Compound	Symmetry	System	Method	Remark	Result
silicon	-	silver at a substitutional site (Ag_Si), q = +1, without phonon-carrier scattering	PBEsol (partly with r²SCAN force constants) + T-matrix and Boltzmann transport	the same calculation in r2SCAN missed its lab check on dopants that give free carriers; may not be converged in the phonon mesh; rough, as its electronic state depends on the k-points; the force constants are rough; sensitive to a small gap between the defect's levels	defect density required to reduce the lattice thermal conductivity by 10% at room temperature 9.2e+17 cm⁻³; defect density required to reduce the lattice thermal conductivity by 50% at room temperature 2.2e+19 cm⁻³
an isolated pair of neutral P and K atoms	-	lowest electronic state found, classical scattering by the repulsive part of the potential, by centre-of-mass energy	scalar-relativistic r²SCAN	not checked against measurements	diffusion cross-section Q⁽¹⁾ at E = 100 eV 3.38 Å²; diffusion cross-section Q⁽¹⁾ at E = 300 eV 1.91 Å²; diffusion cross-section Q⁽¹⁾ at E = 1000 eV 0.814 Å²; diffusion cross-section Q⁽¹⁾ at E = 3000 eV 0.351 Å²
a regular O atom near the interface of amorphous SiO2 on amorphous InGaZnO4 (model 2)	-	1.3 Å into the amorphous InGaZnO4 from interface 2, total charge +1, reaction: O-H → H on another O, sought towards the channel's middle	r²SCAN + transition-state theory with a kT/h prefactor	one path at one site in one model; not checked against measurements	log10(kf/s⁻¹) with zero-point energy correction at 125 °C -1.6; log10(kf/s⁻¹) with zero-point energy correction at 400 °C 4.6
otherwise clean Si(001)-2×1 in which one As atom sits in the nearest like top site that has no bond to the site	-	reaction Cl* + H* → HCl(g) (recombinative desorption) at the two atoms of one dimer (Si-Cl and Si-H), slab model with a 2.36 nm² lateral cell	r²SCAN+rVV10	the saddle may be that of another motion	zero-point energy correction to the activation energy -0.05 eV
am-InGaZnO4	-	In atom (with a share of the trapped electrons; neighbours O at 2.19, 2.45 and 2.45 Å; nearest metal Ga at 2.81 Å; 2.55 Å from the defect) at an O vacancy holding one H (charge -1; as H on metal; the missing O was bonded to 1 Ga and 2 Zn; nearest metals Ga at 1.8 Å, Zn at 2.1 Å, In at 2.5 Å, Zn at 3.0 Å and Zn at 3.4 Å)	r²SCAN	a learned potential made the glass; metals trap two of the electrons, and in HSE06 such forms are almost never as stable as charge +1; includes a lasting rearrangement of the glass	increase in s-electron count within the atomic sphere relative to the same atom without the defect 0.39
a-In-Ga-O (cation ratio In:Ga = 1:5)	-	In atom (neighbours O at 2.08, 2.11, 2.18, 2.18 and 2.35 Å; H at 2.00 Å; nearest metal Ga at 3.08 Å; 2.0 Å from the defect) at an O vacancy holding two H (charge +1; as two H on metals; the missing O was bonded to 1 In and 3 Ga; nearest metals Ga at 2.1 Å, Ga at 2.3 Å, In at 2.3 Å, Ga at 2.9 Å and In at 3.6 Å)	r²SCAN	a learned potential made the glass; the structure isn't a minimum in HSE06; this method's Ga and In couplings were 30 to 70% too small in two measured radicals; the isotropic part lacks core polarization; this form is never the stable one in HSE06	isotropic hyperfine parameter a for In-115 21.1 MHz; ¹¹⁵In hyperfine coupling tensor principal component (smallest in magnitude) 19.1 MHz; intermediate-magnitude principal value of the ¹¹⁵In hyperfine tensor 19.8 MHz; largest-magnitude principal value of the ¹¹⁵In hyperfine tensor 24.5 MHz
gas-phase dissociative electron attachment e⁻ + YCp3 → YCp2⁻ + Cp	-	-	r²SCAN-D4//ωB97X-D3(BJ)	not checked against measurements	0 K thermochemical threshold energy 3.41 eV
LaF3 (0001)	-	reaction La(Me2amd)* + F* + H(Me2amd)(g) → La(Me2amd)2* + HF(g) (Me2amd = N,N'-dimethylacetamidinate) at a top La atom (originally bonded to 9 F), periodic surface cell, 1.33 nm² in area	r²SCAN+rVV10	not checked against measurements; a state may be metastable	reaction energy ΔE for taking up the ligand 0.83 eV
the reaction NbCp(CO)* → Nb(CO)* + (Cp)* on Si-terminated NbSi2(10-12)	-	-	r²SCAN+rVV10//rev-vdW-DF2	the same calculation in rev-vdW-DF2 missed its lab check; the surface itself rearranges; the barrier may be too low, as DFT didn't follow the whole path	activation energy (Ea) relative to the adsorbed reactant state 3.06 eV
rhombohedral lanthanum aluminate	No. 167	vacant aluminum site neighboring a hydrogen interstitial defect (Va_Al–H_i), lowest-energy configuration for each charge state	HSE	rough, as the host's stress is far from linear; not checked against measurements	change in defect formation energy at -1.5% volumetric strain under hydrostatic deformation, charge state -2, Fermi level at the VBM 132 meV; change in defect formation energy at +1.5% volumetric strain under hydrostatic deformation, charge state -2, Fermi level at the VBM -146 meV; change in defect formation energy at +2% biaxial strain in the (001) plane for charge state -2, with the Fermi level at the VBM -580 meV; ΔE_form (-1% strain, uniaxial stress ∥ [100], q = -2, EF at VBM, most stable orientation) -162 meV; ΔE_form (+1% strain, uniaxial stress ∥ [100], q = -2, EF at VBM, most stable orientation) -141 meV
bare Mo(110)	-	reaction Mo(MeCp)(CO)2(NO) → O* + C8H7MoNO2* (Mo(MeCp)(CO)2(NO) = dicarbonyl(methylcyclopentadienyl)(nitrosyl)molybdenum) at a full inhibitor layer of (dimethylamino)trimethylsilane (bound by SiMe3(NMe2) → SiC5H14N* + ½ H2; 2.0 per nm²), less one molecule per cell,, 1.54 nm² cell	rev-vdW-DF2//r²SCAN+rVV10	not checked against measurements; an unconfirmed saddle	transition-state energy relative to the separated reactants -6.18 eV; ΔE‡ (from the adsorbed state) 0.04 eV; inhibitor-induced shift in transition-state energy (inhibited minus uninhibited surface, each at its best site) -0.04 eV
bixbyite indium oxide	No. 206	chromium-on-indium substitution (Cr_In), on In bonded to 6 O at 2.19 Å on average, magnetization 1 μB per cell at charge +2 and 2 μB per cell at charge +1	DD-r²SCAN + one-dimensional multiphonon theory with HSE06 coupling	other routes probably dominate; depends on where the coupling is taken; such values missed their lab check badly, and real capture can be far faster	direct MPE electron capture cross section at room temperature (initial charge +2) 1.2e-20 cm²
gallium nitride	-	nitrogen self-interstitial neighboring the nitrogen self-interstitial (N_i–N_i), charge +2, Cs symmetry, local vibrational mode: the highest of 8 found about its light atoms, shared by the defect's N and N	HSE06 at r²SCAN's lattice	the defect has a further local mode, which wasn't calculated	harmonic wavenumber 1496 cm⁻¹
the gas-phase dissociative ionization e⁻ + SbO2(OH) → SbO2⁺ + OH + 2 e⁻	-	-	CCSD(T)//ωB97X-D3(BJ)	not checked against measurements; a ground state's spin is unsure	0 K thermochemical threshold energy 13.26 eV
β-Si3N4(0001) with 6.0 NH2 and 6.0 NH per nm²	-	surface N atom (bonded to 2 Si, and to Hf of the adsorbate; 1.5 Å below the adsorbate-free surface's top heavy atom) beside the adsorbed product of the step N-HfCl3* + NH3 → N-HfCl2(NH2)* + HCl (earlier: HfCl4 binds at N-H and loses Cl as HCl), coverage 0.67 per nm²	r²SCAN on r²SCAN+rVV10 geometries	the product may have lower forms	ground-state partial charge on N from Bader analysis -2.13 e; final-state Bader charge of N, including the core-hole charge -1.62 e
OH-terminated SiO2(101) (α-cristobalite, single silanols, 4.9 OH nm⁻²)	-	etch step (*O)HfF3 + HF(g) + H2O(g) → *OH + HfF4(g) + H2O(g) (HF breaking the last Hf-O back bond, with H2O as the proton's relay; once the site has reacted with 2 HF; Hf in place of the reacting Si atom; the site also has a dative bond to *OH), simulation box with 1.63 nm² in-plane area	RPBE//r²SCAN+rVV10	r2SCAN+rVV10 missed its lab check on barriers; a barrierless path may exist; a higher saddle may lie on the way; the reference surface relaxed to a lower form; the saddle covers only a later part of the step; the saddle covers only part of the step	reverse barrier height (from an intermediate state) 0.74 eV
gaseous NiHCl	-	name: chlorohydridonickel	PBE0-D3(BJ)//ωB97X-D3(BJ)	not checked against measurements	ionization energy without geometry relaxation 10.94 eV; adiabatic IE with rearrangement upon ionization 8.27 eV; electron affinity at the fixed neutral geometry 2.19 eV; EA (adiabatic) 2.38 eV; vertical photodetachment energy of the anion 2.49 eV
second transition state in the aqueous cleavage of the Si-Si bond of SiF3-SiH3 (a cluster model of silicon) by OH⁻	-	3 further explicit waters, etchant at 1 mol/L, associative path; at this point: 2 H transfers	B3LYP-D4/C-PCM	-	distance between the central Si and the leaving Si 2.347 Å; unsigned wavenumber of the imaginary mode 260 cm⁻¹
MoO2(NH3)Cl2 adsorbed on the Mo/N-terminated (001) surface of β-Mo2N	-	-	optB88-vdW//rev-vdW-DF2	the same calculation in rev-vdW-DF2 missed its lab check	energy of formation from Mo(s), HCl(g), NH3(g), H2O(g) and H2(g) -7.43 eV
HZO	No. 7	aluminum-on-hafnium substitution neighboring a vacant oxygen site (Al_Hf–Va_O), polar orthorhombic phase, Hf and Zr in alternate (001) planes, charge +2, spin 1/2, on the O site with 2 Hf and 2 Zr at a mean 2.19 Å, about C1 symmetry, nucleus: Zr with 6 O at 2.01 to 2.23 Å, 3.22 Å from the atom with the most spin	DD-PBE0 on HSE06 geometries	-	⁹¹Zr quadrupole coupling constant CQ -63.7 MHz; local spin population from Voronoi analysis -0.005 electrons
gas-phase reaction SiF3(NEt2) → SiF2(NEt2) + F	-	-	a collision-limit estimate on ωB97M-V//PBE0-D3(BJ)	not checked against measurements	log10 of the upper-bound first-order rate constant (s⁻¹) in the high-pressure limit at 200 °C -57.5; log10 of the upper-bound first-order rate constant (s⁻¹) in the high-pressure limit at 300 °C -44.4; log10 of the upper-bound first-order rate constant (s⁻¹) in the high-pressure limit at 400 °C -35.2
aqueous conversion of [Si(C2H3NO2)(OH)3]⁻ (trigonal bipyramidal, singlet, ligand bound by 1 O on N and 1 carbonyl O) to [Si(C2H4NO2)(OH)4]⁻ (trigonal bipyramidal, singlet, ligand bound by 1 O on N, protonated at amide N)	-	balanced by liquid water; ligand, in any protonation state: acetohydroxamate	ωB97M-V/SMD//B3LYP-D4 with 12 explicit outer waters and a learned potential's vibrations	not checked against measurements; unsure by about 10 kJ/mol	change in standard Gibbs free energy at 25 °C 11.0 kJ mol⁻¹
4H-silicon carbide	-	tungsten-on-silicon substitution (W_Si), Si(k) site, total magnetization 1 μ_B (q = +1) and 2 μ_B (q = 0)	HISS	from an extrapolated curve; such barriers missed their lab check, and real ones can be far lower	classical thermal barrier for hole capture from the 1D configuration-coordinate model, starting charge state 0 1.54 eV
P42/nmc tetragonal HfO2:(La,F), La on 3.12% of cation sites, F on 1.56% of anion sites	-	stress-free, Hf31LaO63F SQS supercell, one configuration	LDA	the same calculation in r2SCAN+rVV10 missed its lab check; the tetragonal cell is distorted, and is tetragonal only on average	εr^S (static, mean) 42.7; smallest principal value of εr^S (static) 20.0; second-largest principal static permittivity at constant strain 48.7; maximum principal value of the clamped static dielectric tensor (constant strain) 59.5
bare cubic TaN(100), distorted	-	Si atom (in C3H9Si; bonded to 3 C, and to Ta of the surface) of reacted SiMe3(NHSiMe3) (split into C3H10NSi (on Ta) and C3H9Si (on Ta)), coverage 0.65 per nm²	RPBE ΔSCF on r²SCAN+rVV10 geometries	not checked against measurements; the thin slab distorts; the surface is metastable, as it has a lower form; the slab is probably too thin, so it may be 0.4 eV off; other products may be lower	core-level Si 2p3/2 binding-energy shift (relative to Si bonded to N and 3 C in gaseous SiMe3(NHSiMe3), after adding the adsorbate-free surface's work function) -2.94 eV
OH-terminated amorphous Al2O3 (7.2 OH nm⁻²)	-	reaction [C6H6N]* + AlMe2(OiPr) → Me* + [C6H6N]AlMe(OiPr) (AlMe2(OiPr) = isopropoxodimethylaluminium) at a full inhibitor layer of aniline (bound by aniline + OH* → C6H6N* + H2O; 4.5 per nm²), 1.11 nm² of surface per supercell	optB88-vdW//r²SCAN+rVV10	not checked against measurements; one patch of a glass that a learned potential made; the slab has a lower form	ΔEr for forming the adsorbed products from the non-interacting reactants -0.36 eV; overall energy change of reaction from isolated reactants to isolated products 0.69 eV
gaseous Mn(allyl)	-	name: (allyl)manganese	ωB97X-D3(BJ)	-	charge on the Mn atom from Hirshfeld population analysis (HPA) 0.22 e; total Hirshfeld charge of the allyl fragment -0.22 e; Hirshfeld spin density on Mn 5.69; Hirshfeld spin population on the allyl ligand 0.31
transition state in the aqueous cleavage of the Al-O bond of Al(OH)2(H2O)-OAl(OH)2(H2O) (a cluster model of Al2O3) by water (helped by NH3)	-	3 further explicit waters, etchant at 1 mol/L, hydrolysis; at this point: Al-O breaks	ωB97M-V/SMD//B3LYP-D4	-	Wiberg bond index of the Al–O bond to the leaving group 0.14; intrinsic atomic orbital (IAO) charge on the Al center 1.51 e; leaving-oxygen IAO charge -0.92 e
rhodium	No. 225	unsupported (111) film with a thickness of 0.44 nm, made, 2 monolayers, 300 K, transport along [10-1]	r²SCAN	not checked against measurements; the relaxation wasn't fully converged; magnetic here, unlike the bulk, perhaps spuriously; its moments are unsure; another spin state competes	ballistic conductance per unit width for a Fermi level shift of -0.2 eV 11.8 G₀/nm; ballistic conductance per unit width for a Fermi level shift of -0.1 eV 11.9 G₀/nm; ballistic conductance per unit width for a Fermi level shift of +0.1 eV 10.9 G₀/nm; ballistic conductance per unit width for a Fermi level shift of +0.2 eV 11.4 G₀/nm
the gas-phase reaction AlH2(EtCp) → AlH + cyclo[C(CH2CH3)CHCH2CHCH]	-	-	optB88-vdW//PBE0-D3(BJ)	the same calculation in ωB97M-V missed its lab check on main-group barriers; the saddle lies below the separated products; a bond opens before this saddle, over an unknown barrier	enthalpy of activation at 298 K for a single step 169.8 kJ mol⁻¹
gaseous NiCl2(NHMe2)	-	name: dichloro(dimethylamine)nickel	PBE0-D3(BJ)//ωB97X-D3(BJ)	not checked against measurements	ionization energy without geometry relaxation 9.52 eV; electron affinity at the fixed neutral geometry 1.69 eV; EA (adiabatic) 1.80 eV; vertical photodetachment energy of the anion 1.95 eV
C54 TiSi2(001) / 7 atomic planes of N-terminated rock-salt TiN(111) / hcp Ru(0001) junction	-	layers given bottom to top with 3, 7 and 9 surface cells, strained no more than 2.7%, close-packed directions each rotated from the preceding crystal's by 18° then 19°, cell chosen with a < b < c	r²SCAN	this method missed its lab check; an idealized interface	work of adhesion (between the lower TiSi2 and the TiN) 2.70 J/m²; work of adhesion per unit area of the upper Ru to the TiN 2.65 J m-2